[DFT (PBEsol)] Sc3AsTe2 (C2/c): lowest optical phonon at the zone centre (negative if imaginary) = 63.58 cm⁻¹
[DFT (PBEsol)] Ag2ZnF5 (Cmcm): density of states within about 0.4 eV of the Fermi level = 0.483 states/eV per atom, shear modulus (Hill average) = 10.85 GPa, Young's modulus (Hill average) = 30.19 GPa, Poisson's ratio (Hill average) = 0.392, longitudinal speed of sound in a polycrystal = 3.471 km/s, transverse speed of sound in a polycrystal = 1.464 km/s
[EV93] MnBiVO5 (P-1), molybdenum substitutional on vanadium (Mo_V), substitution level 1/4: computed gap between filled and empty levels = 0.399 eV
[PET-OMat-S (machine-learned potential)] V2CrMn (Fm-3m), (110) slab, 6.1-Å-thick slab: surface energy = 2.97 J/m2
[hybrid DFT (HSE06)] Fe2Co (P-3m1), (10-10) surface, 10.3 Å film: net moment = 2.59 μB/atom
[rMS-RPBEl] TaPd2Cu (P4/mmm), (110) slab, 6.0-Å-thick slab (remark: doubtful): density of states within about 0.2 eV of the Fermi level = 0.512 states/eV per atom
[r2SCAN+SOC] SrRu2Ge2 (Fddd), (001) slab, 9.7-Å-thick slab: surface energy = 2.14 J/m2
[RS-DDH] GaAl3As4 (P3m1), neutral gallium-on-arsenic antisite defect (Ga_As) (site 4 of 4), supercell size: 32 atoms: computed gap between filled and empty levels = 0.000 eV
[HSEsol] Y3Se2 (R-3c), (10-11) slab, 14.2-Å-thick slab (remark: doubtful: it includes the strain energy of another functional's geometry): surface energy = 0.93 J/m2
[DFT (PBEsol)] VWMoRu (F-43m), (110) slab, 10.8-Å-thick slab: surface energy = 3.01 J/m2
[hybrid DFT (HSE06)] CrSi4P4 (P1), neutral interstitial silicon (Si_i), supercell size: 36 atoms: density of states within about 0.4 eV of the Fermi level = 0.120 states/eV per atom, spin polarisation near the Fermi level = -69.55 %, net spin moment of the cell = 5.999 μB, largest spin moment on one atom = 2.476 μB
[hybrid DFT (HSE06)] BaPt2In (P6_3/mmc), (10-10) slab, 4.0-Å-thick slab: computed band gap = 0.00 eV
[DFT (PBEsol)] Zn2In3 (P6_3/mmc), neutral vacancy on the zinc sublattice (V_Zn), supercell size: 30 atoms: density of states within about 0.4 eV of the Fermi level = 0.390 states/eV per atom
[DFT (r2SCAN)] rock salt InAs (Fm-3m), silicon substitutional on arsenic (Si_As), substitution level 1/16: substitution energy = 1.32 eV
[AM05] Hf3Si2 (P4/mbm), Ga substituting for Hf (4-fold site), 1 in 18: density of states within about 0.4 eV of the Fermi level = 0.577 states/eV per atom
[DFT (LDA)] Ca2AuGa (Amm2), (010) slab, 8.2-Å-thick slab (remark: doubtful: it includes the strain energy of another functional's geometry): surface energy = 0.89 J/m2